First-principles data

According to PBEsol, NbNi2 (space group Immm) (+3.6% biaxial strain in the (001) plane, other dimensions held) has a N(E) within ~0.2 eV of E_F of 0.774 states/eV per atom, an average electron speed at the Fermi level of 3.632 10⁵ m/s, an energy difference ΔE with respect to the unstrained lattice of 45.92 meV atom⁻¹ and a mean in-plane stress σ_∥ (positive = tensile) of 14.85 GPa.
At the HSE06 level, SnFBr (space group C2/m) (at 2 GPa) shows a calculated band gap of 2.8 eV.